Simulation summary

With DFT (PBE), we obtain for the (11-20) surface of FeNi in P-6m2 (7.6 Å film) a magnetic moment of 1.70 Bohr magnetons per atom.